Computed values

Task: estimate the LAK on r²SCAN geometries result for an O atom (neighbours Zn at 1.86 Å (which has 3 O), Ga at 1.93 Å (4 O), Ga at 1.98 Å (5 O); 3.73 Å from the defect) at an O vacancy (charge +2; the missing O was bonded to 2 In and 1 Zn; nearest metals In at 2.5 Å, Zn at 2.6 Å, In at 2.7 Å, Ga at 3.3 Å and Ga at 3.6 Å) in amorphous InGaZnO<sub>4</sub> with a low mass density of 4.75 g cm⁻³ (remark: such values missed their lab check; a learned potential made the glass; the structure isn't a minimum in HSE06; includes a lasting rearrangement of the glass).
Answer: ¹⁷O quadrupole coupling C_Q (eQV_zz/h) 4.44 MHz and electric-field-gradient (EFG) asymmetry η 0.30